Simulation summary

We ran HSE06 at r2SCAN's lattice on the O-C pair (O_As–C_As) in AlAs (charge 0, Cs symmetry, local vibrational mode: the 3rd highest of 12 found about its light atoms, mainly a stretch of Al-C) (remark: further local modes may be missing) and found that its harmonic wavenumber (64-site cell, one k-point) is 585 cm-1.
When the band of the rock of CH3 bonded to O (mixed with the bend of OH bonded to Si; 7 modes per cell) at the reacting site before the step O-H* + O-Hf(OMe)3* → (O)2Hf(OMe)2* + MeOH (earlier: Hf(OMe)4 monomer binds at O-H and loses OMe as MeOH) on a-SiO₂ with 4.1 surface OH sites per nm² (supercell cross-section 1.5 nm²) is calculated with rev-vdW-DF2 (remark: such values missed their lab check in r2SCAN+rVV10; one small patch, and a learned potential made the glass), the harmonic wavenumber (intensity-weighted mean) is 1147 cm-1.
We ran DFT-r2SCAN on Sc on Ga's site next to interstitial N in wurtzite GaN in P63mc (charge -1, C1 symmetry, local vibrational mode: the 5th highest of 5, in a phonon gap) (remark: its lab check passed, but had no case like this; the structure may be metastable in r2SCAN) and found that its harmonic wavenumber is 375 cm-1, its harmonic wavenumber (¹⁵N in place of ¹⁴N at the defect's N) is 371 cm-1 and its harmonic wavenumber (¹⁵N in place of ¹⁴N at an N 1.45 Å from the defect's N) is 370 cm-1.
When the band of the C-C stretch of CH3 bonded to C (mixed with the N-C stretch of CH2 bonded to C and N; the 3rd highest in wavenumber of 3 such; 2 modes per cell) at the reacting site after the step Si-H* + Hf(NEtMe)4 → Si-Hf(NEtMe)3* + HNEtMe on hydrogen-terminated silicon (100)-(2×1) with one hydrogen atom at each end of every dimer (supercell cross-section 1.2 nm²) is calculated with DFT-PBEsol (remark: the product may have lower forms), the harmonic wavenumber (intensity-weighted mean) is 883 cm-1.
When the band of the C-H stretch of CH bonded to two C and Ru (5 modes per cell) at the reacting site after the step RuCp2 → Ru(C5H5)* + C5H5* on bare (110)-oriented Ta (supercell cross-section 1.2 nm²) is calculated with r2SCAN+rVV10 (remark: such values missed their lab check in r2SCAN+rVV10; the product may have lower forms), the harmonic wavenumber (intensity-weighted mean) is 3230 cm-1, the anharmonic wavenumber (Morse estimate) is 3105 cm-1 and the harmonic wavenumber with D in place of H is 2402 cm-1.
When the band of the less bonded N-H stretch of hydrogen-bonded NH2 bonded to Hf and Si (one mode per cell) at the reacting site after the step N-H* + HfCl4 → N-HfCl3* + HCl on β-phase Si₃N₄ (0001) surface with areal densities of 6.0 NH₂/nm² and 6.0 NH/nm² (supercell cross-section 1.5 nm²) is calculated with rev-vdW-DF2 (remark: such values missed their lab check in r2SCAN+rVV10; the product may have lower forms), the harmonic wavenumber is 3364 cm-1.
When the vacancy-N pair (V_S–N_S) in 2H-MoS₂ (2H polytype, at the measured lattice, charge 0, Cs but nearly C3v symmetry, local vibrational mode: the highest of 3) is calculated with DFT-HSE06, the harmonic wavenumber is 703 cm-1.
We ran DFT-r2SCAN on the Mg-C pair (Mg_Hf–C_O) in ordered Hf₀.₅Zr₀.₅O₂ in Pc, monoclinic (polar orthorhombic phase, Hf and Zr in alternate (001) planes, charge -1, at a 3-fold site of O, C1 symmetry, local vibrational mode: the only one, mainly a stretch of O-C) (remark: its lab check passed, but had no case like this) and found that its harmonic wavenumber is 1000 cm-1, its harmonic wavenumber (¹³C in place of ¹²C at the defect's C) is 976 cm-1 and its harmonic wavenumber (¹⁸O in place of ¹⁶O at an O 1.41 Å from the defect's C) is 981 cm-1.
When the band of the O-H stretch of hydrogen-bonded OH bonded to two Al (the higher in wavenumber of 2 such; 2 modes per cell) at the reacting site after the step O-H* + MoOCl4 → O-MoOCl3* + HCl on hydroxylated α-Al₂O₃(0001) (15.3 bridging OH/nm²) (supercell cross-section 1.4 nm²) is calculated with DFT-PBEsol (remark: such values missed their lab check in r2SCAN+rVV10; the product may have lower forms), the harmonic wavenumber (intensity-weighted mean) is 3515 cm-1.
We ran r2SCAN+rVV10 on the band of the C-H stretch of CH3 bonded to N (the 7th highest in wavenumber of 7 such; one mode per cell) at the reacting site after the step Ta(NMe2)5 → Ta(NMe2)4* + NMe2* on bare Ru(0001) (1.0 nm² cell) (remark: such values missed their lab check in r2SCAN+rVV10; the product may have lower forms) and found that its harmonic wavenumber is 2722 cm-1, its anharmonic wavenumber (Morse estimate) is 2586 cm-1 and its harmonic wavenumber with D in place of H is 1984 cm-1.
When the band of the antisymmetric N-C stretch of CH3 bonded to N (mixed with the rock of CH3 bonded to N; the higher in wavenumber of 2 such; one mode per cell) at the reacting site after the step SiMe3* → SiMe2* + Me* (earlier: SiMe3(NMe2) dissociates at its bond to NMe2) on bare (111)-oriented Ir (supercell cross-section 1.0 nm²) is calculated with DFT-PBEsol (remark: such values missed their lab check in r2SCAN+rVV10; the product may have lower forms), the harmonic wavenumber is 1126 cm-1.
When the Si-Ge pair (Si_Y–Ge_Y) in cubic Y₂O₃ in Ia-3, cubic (charge +2, C1 symmetry, local vibrational mode: the highest of 4 found about its light atoms, mainly a stretch of O-Si) is calculated with DFT-r2SCAN (remark: its lab check passed, but had no case like this), the harmonic wavenumber is 831 cm-1, the harmonic wavenumber (³⁰Si in place of ²⁸Si at the defect's Si) is 823 cm-1 and the harmonic wavenumber (¹⁸O in place of ¹⁶O at an O 1.66 Å from the defect's Si) is 804 cm-1.
We ran PBEsol at r2SCAN's lattice on the H-Ti pair (Hᵢ–Ti_Hf) in ferroelectric orthorhombic HfO₂ (charge -3, C1 symmetry, local vibrational mode: the highest of 3) and found that its harmonic wavenumber is 1511 cm-1.
When the Ti-C pair (Ti_In–C_O) in bixbyite In₂O₃ (charge +1, C1 symmetry, local vibrational mode: the highest of 2) is calculated with RPBE at r2SCAN's lattice (remark: its lab check passed, but had no case like this), the harmonic wavenumber is 827 cm-1.
We ran rev-vdW-DF2 on the band of the symmetric N-C stretch of CH2 bonded to C and N (mixed with the C-C stretch of CH3 bonded to C; rock of CH3 bonded to C; the higher in wavenumber of 2 such; one mode per cell) at the reacting site before the step O-H* + O-SiH2(NEt2)* → (O)2SiH2* + HNEt2 (earlier: SiH2(NEt2)2 binds at O-H and loses NEt2 as HNEt2) on a-InGaZnO₄ with 6.9 surface OH sites per nm² (supercell cross-section 1.2 nm²) (remark: such values missed their lab check in r2SCAN+rVV10; one small patch, and a learned potential made the glass) and found that its harmonic wavenumber is 1011 cm-1.
We ran DFT-r2SCAN on the vacancy-Si pair (V_P–Si_In) in InP (charge 0, Cs symmetry, local vibrational mode: the 3rd highest of 6) (remark: may lie within the host's longitudinal optical band) and found that its harmonic wavenumber is 349 cm-1, its harmonic wavenumber (64-site cell, one k-point) is 348 cm-1 and its harmonic wavenumber (³⁰Si in place of ²⁸Si at the defect's Si) is 346 cm-1.
We ran rev-vdW-DF2 on the band of the antisymmetric Mo-N stretch of N bonded to C and three Mo (the higher in wavenumber of 2 such; one mode per cell) at the reacting site after the step NMe2* → NMe* + CH3* (earlier: NMe2 is adsorbed alone) on bare (110)-oriented Mo (supercell cross-section 1.1 nm²) (remark: such values missed their lab check in r2SCAN+rVV10; the product may have lower forms) and found that its harmonic wavenumber is 389 cm-1.
We ran RPBE at r2SCAN's lattice on N on O's site next to Zn on Cu's site in Cu2O in Pn-3m (charge 0, C3v symmetry, local vibrational mode: the 2nd highest of 2, 2-fold degenerate) (remark: its lab check passed, but had no case like this) and found that its harmonic wavenumber is 699 cm-1.
We ran RPBE on the O-O pair (O_Se–O_Se) in 2H-WSe₂ (2H polytype, at the measured lattice, charge 0, D3h symmetry, local vibrational mode: the 2nd highest of 4, shared by the defect's O and O) and found that its harmonic wavenumber is 480 cm-1.
When the H-Mg pair (Hᵢ–Mg_Al) in rhombohedral perovskite LaAlO₃ (charge 0, C1 symmetry, local vibrational mode: the 4th highest of 4, mostly of atoms other than the defect's H and Mg) is calculated with DFT-r2SCAN (remark: its lab check passed, but had no case like this; may depend on the cell's size and k-points; may lie within the host's longitudinal optical band), the harmonic wavenumber is 786 cm-1 and the harmonic wavenumber (²⁶Mg in place of ²⁴Mg at the defect's Mg) is 785 cm-1.
We ran r2SCAN+rVV10 on the band of the rock of CH3 bonded to N (mixed with the antisymmetric N-C stretch of CH3 bonded to N; the 3rd highest in wavenumber of 3 such; 7 modes per cell) at the reacting site after the step Hf(NMe2)4 → Hf(NMe2)3* + NMe2* on bare Al(111) (1.1 nm² cell) (remark: such values missed their lab check in r2SCAN+rVV10; the product may have lower forms) and found that its harmonic wavenumber (intensity-weighted mean) is 1072 cm-1 and its harmonic wavenumber with D in place of H is 824 cm-1.
We ran DFT-PBEsol on the band of the twist of CH2 bonded to C and Ru (mixed with the rock of CH2 bonded to C and Ru; 2 modes per cell) at the reacting site after the step Ru(dmbd)(CO)3 → Ru(dmbd)(CO)2* + CO* (dmbd = 2,3-dimethylbutadiene) on bare W(110) (1.1 nm² cell) (remark: such values missed their lab check in r2SCAN+rVV10; the product may have lower forms) and found that its harmonic wavenumber (intensity-weighted mean) is 748 cm-1.
When the Li-Ag pair (Liᵢ–Ag_Zn) in ZnO (charge +1, Cs symmetry, local vibrational mode: the highest of 5) is calculated with PBEsol at r2SCAN's lattice (remark: its lab check passed, but had no case like this), the harmonic wavenumber is 681 cm-1.
We ran HSE06 at r2SCAN's lattice on the H-Ca pair (Hᵢ–Ca_Al) in AlN (charge 0, Cs symmetry, local vibrational mode: the 3rd highest of 3, a bend or wag of H across its bond to N) and found that its harmonic wavenumber is 1013 cm-1.
We ran RPBE at r2SCAN's lattice on the F-vacancy pair (Fᵢ–V_Ca) in cubic CaF₂ (charge -1, C3v symmetry, local vibrational mode: the only one, mainly a stretch of F-F) (remark: the structure may be metastable in r2SCAN) and found that its harmonic wavenumber is 818 cm-1.
We ran DFT-PBEsol on the band of the rock of CH3 bonded to N (mixed with the antisymmetric N-C stretch of CH3 bonded to N; the 2nd highest in wavenumber of 3 such; 3 modes per cell) at the reacting site after the step SiMe3(NMe2) → SiMe3* + NMe2* on adsorbate-free (-111) face of monoclinic-phase ZrO₂ (supercell cross-section 1.3 nm²) (remark: such values missed their lab check in r2SCAN+rVV10; the product may have lower forms) and found that its harmonic wavenumber (intensity-weighted mean) is 1097 cm-1.